First-principles data

| crystal | space group | system | functional | result |
|---|---|---|---|---|
| MgZrRuIr | F-43m, no. 216 | 99Ru Mössbauer spectrum | r2SCAN | isomer shift against Ru metal (Ru) -0.32 mm/s; quadrupole coupling (Ru) 0.00 mm/s |
| BiRu2O6 | P-31m, no. 162 | 99Ru Mössbauer spectrum | r2SCAN | isomer shift against Ru metal (Ru) -0.15 mm/s; quadrupole coupling (Ru) 0.20 mm/s; field gradient Vzz (Ru) 2.61 ×10²¹ V/m²; field gradient's asymmetry (Ru) 0.00 |
| Y2Ru2Si2B | C2/m | 99Ru Mössbauer spectrum | r2SCAN | isomer shift against Ru metal (Ru) -0.08 mm/s; quadrupole coupling (Ru) 0.14 mm/s; field gradient Vzz (Ru) 1.79 ×10²¹ V/m²; field gradient's asymmetry (Ru) 0.69 |
| Fe5RuIr6 | Immm, no. 71 | 99Ru Mössbauer spectrum | r2SCAN | isomer shift against Ru metal (Ru) -0.06 mm/s; quadrupole coupling (Ru) 0.18 mm/s; field gradient Vzz (Ru) 2.29 ×10²¹ V/m²; field gradient's asymmetry (Ru) 0.71 |
| RhRuS4 | P21/c, no. 14 | 99Ru Mössbauer spectrum | r2SCAN | isomer shift against Ru metal (Ru) -0.45 mm/s; quadrupole coupling (Ru) -0.30 mm/s; field gradient Vzz (Ru) -3.91 ×10²¹ V/m²; field gradient's asymmetry (Ru) 0.24 |
| Y4MgRu2Ag | R-3m | 99Ru Mössbauer spectrum | r2SCAN | isomer shift against Ru metal (Ru) 0.00 mm/s; quadrupole coupling (Ru) -0.01 mm/s; field gradient Vzz (Ru) -0.128 ×10²¹ V/m²; field gradient's asymmetry (Ru) 0.00 |
| MgRuGa2 | Cmcm, no. 63 | 99Ru Mössbauer spectrum | r2SCAN | isomer shift against Ru metal (Ru) -0.37 mm/s; quadrupole coupling (Ru) 0.14 mm/s; field gradient Vzz (Ru) 1.84 ×10²¹ V/m²; field gradient's asymmetry (Ru) 0.47 |
| HfCoRu2B | P4/mmm, no. 123 | 99Ru Mössbauer spectrum | r2SCAN | isomer shift against Ru metal (Ru) -0.19 mm/s; quadrupole coupling (Ru) -0.64 mm/s; field gradient Vzz (Ru) -8.22 ×10²¹ V/m²; field gradient's asymmetry (Ru) 0.96 |
| Mg2Ru2Si | P4/mbm, no. 127 | 99Ru Mössbauer spectrum | r2SCAN | isomer shift against Ru metal (Ru) -0.25 mm/s; quadrupole coupling (Ru) -0.39 mm/s; field gradient Vzz (Ru) -5.03 ×10²¹ V/m²; field gradient's asymmetry (Ru) 0.55 |
| RuCuZnAl | Pmmm, no. 47 | 99Ru Mössbauer spectrum | r2SCAN | isomer shift against Ru metal (Ru) -0.52 mm/s; quadrupole coupling (Ru) 0.18 mm/s; field gradient Vzz (Ru) 2.30 ×10²¹ V/m²; field gradient's asymmetry (Ru) 0.58 |
| CoRuIr4 | Cmc21, no. 36 | 99Ru Mössbauer spectrum | r2SCAN | isomer shift against Ru metal (Ru) -0.14 mm/s; quadrupole coupling (Ru) 0.16 mm/s; field gradient Vzz (Ru) 2.02 ×10²¹ V/m²; field gradient's asymmetry (Ru) 0.72 |
| CuRuF5 | Imm2, no. 44 | 99Ru Mössbauer spectrum | r2SCAN | isomer shift against Ru metal (Ru) -0.63 mm/s; quadrupole coupling (Ru) -0.87 mm/s; field gradient Vzz (Ru) -11.3 ×10²¹ V/m²; field gradient's asymmetry (Ru) 0.54 |
| Sr2NiRuZn6 | R-3m, no. 166 | 99Ru Mössbauer spectrum | r2SCAN | isomer shift against Ru metal (Ru) -0.24 mm/s; quadrupole coupling (Ru) 0.17 mm/s; field gradient Vzz (Ru) 2.25 ×10²¹ V/m²; field gradient's asymmetry (Ru) 0.00 |
| Fe4RuIr5 | P4/mmm | 99Ru Mössbauer spectrum | r2SCAN | isomer shift against Ru metal (Ru) -0.14 mm/s |
| ScNiRuAl | F-43m, no. 216 | 99Ru Mössbauer spectrum | r2SCAN | isomer shift against Ru metal (Ru) -0.31 mm/s; quadrupole coupling (Ru) 0.00 mm/s |
| Ag2RuF8 | C2/m, no. 12 | 99Ru Mössbauer spectrum | r2SCAN | isomer shift against Ru metal (Ru) 0.02 mm/s; quadrupole coupling (Ru) 0.23 mm/s; field gradient Vzz (Ru) 2.93 ×10²¹ V/m²; field gradient's asymmetry (Ru) 0.04 |
| Y3RuIn3Sn2 | P-62m, no. 189 | 99Ru Mössbauer spectrum | r2SCAN | isomer shift against Ru metal (Ru) -0.44 mm/s; quadrupole coupling (Ru) 0.36 mm/s; field gradient Vzz (Ru) 4.58 ×10²¹ V/m²; field gradient's asymmetry (Ru) 0.00 |
| SrRuAl11 | C2/m, no. 12 | 99Ru Mössbauer spectrum | r2SCAN | isomer shift against Ru metal (Ru) -0.42 mm/s; quadrupole coupling (Ru) 0.07 mm/s; field gradient Vzz (Ru) 0.90 ×10²¹ V/m²; field gradient's asymmetry (Ru) 0.71 |
| Cu2RuCl6 | R-3 | 99Ru Mössbauer spectrum | r2SCAN+rVV10 | isomer shift against Ru metal (Ru) -0.56 mm/s; quadrupole coupling (Ru) 0.38 mm/s; field gradient Vzz (Ru) 4.90 ×10²¹ V/m²; field gradient's asymmetry (Ru) 0.00 |
| Nb6RuZn | Pm-3 | 99Ru Mössbauer spectrum | r2SCAN | isomer shift against Ru metal (Ru) 0.18 mm/s; quadrupole coupling (Ru) 0.00 mm/s |
| YScMgRu | P4mm | 99Ru Mössbauer spectrum | r2SCAN | isomer shift against Ru metal (Ru) -0.05 mm/s; quadrupole coupling (Ru) 0.32 mm/s; field gradient Vzz (Ru) 4.07 ×10²¹ V/m²; field gradient's asymmetry (Ru) 0.00 |
| Ru2GaGe | P4/mmm | 99Ru Mössbauer spectrum | r2SCAN | isomer shift against Ru metal (Ru) -0.62 mm/s; quadrupole coupling (Ru) -0.15 mm/s; field gradient Vzz (Ru) -1.96 ×10²¹ V/m²; field gradient's asymmetry (Ru) 0.65 |
| CaRuF5 | P21/c, no. 14 | 99Ru Mössbauer spectrum | r2SCAN | isomer shift against Ru metal (Ru) -0.77 mm/s; quadrupole coupling (Ru) -1.45 mm/s; field gradient Vzz (Ru) -18.7 ×10²¹ V/m²; field gradient's asymmetry (Ru) 0.11 |
| Sc3Co2RuSn3 | P-62m, no. 189 | 99Ru Mössbauer spectrum | r2SCAN | isomer shift against Ru metal (Ru) -0.53 mm/s; quadrupole coupling (Ru) 1.35 mm/s; field gradient Vzz (Ru) 17.4 ×10²¹ V/m²; field gradient's asymmetry (Ru) 0.03 |
| ruthenium monosulfide | P4/nmm, no. 129 | 99Ru Mössbauer spectrum | r2SCAN+rVV10 | isomer shift against Ru metal (Ru) -0.50 mm/s; quadrupole coupling (Ru) 0.23 mm/s; field gradient Vzz (Ru) 3.03 ×10²¹ V/m²; field gradient's asymmetry (Ru) 0.00 |
| Sr4CoRuO8 | Cmmm, no. 65 | 99Ru Mössbauer spectrum | r2SCAN | isomer shift against Ru metal (Ru) 0.05 mm/s; quadrupole coupling (Ru) 0.27 mm/s; field gradient Vzz (Ru) 3.46 ×10²¹ V/m²; field gradient's asymmetry (Ru) 0.02 |
| Sr3Co2RuO9 | P1, no. 1 | 99Ru Mössbauer spectrum | r2SCAN | isomer shift against Ru metal (Ru) 0.23 mm/s; quadrupole coupling (Ru) -0.31 mm/s; field gradient Vzz (Ru) -3.98 ×10²¹ V/m²; field gradient's asymmetry (Ru) 0.47 |
| Y2RuGa8 | P4/mmm, no. 123 | 99Ru Mössbauer spectrum | r2SCAN | isomer shift against Ru metal (Ru) -0.34 mm/s; quadrupole coupling (Ru) -0.10 mm/s; field gradient Vzz (Ru) -1.25 ×10²¹ V/m²; field gradient's asymmetry (Ru) 0.00 |
| SrRu2C2 | Fddd, no. 70 | 99Ru Mössbauer spectrum | r2SCAN | isomer shift against Ru metal (Ru) -0.15 mm/s; quadrupole coupling (Ru) 0.44 mm/s; field gradient Vzz (Ru) 5.67 ×10²¹ V/m²; field gradient's asymmetry (Ru) 0.53 |
| NbRuRhPd | Pmmm | 99Ru Mössbauer spectrum | r2SCAN | isomer shift against Ru metal (Ru) -0.10 mm/s; quadrupole coupling (Ru) -0.32 mm/s; field gradient Vzz (Ru) -4.13 ×10²¹ V/m²; field gradient's asymmetry (Ru) 0.44 |
| Y3RuAu2 | P4/mmm | 99Ru Mössbauer spectrum | r2SCAN | isomer shift against Ru metal (Ru) -0.16 mm/s; quadrupole coupling (Ru) 0.20 mm/s; field gradient Vzz (Ru) 2.61 ×10²¹ V/m²; field gradient's asymmetry (Ru) 0.00 |
| NbRuZn4 | F-43m | 99Ru Mössbauer spectrum | r2SCAN | isomer shift against Ru metal (Ru) -0.58 mm/s; quadrupole coupling (Ru) 0.00 mm/s |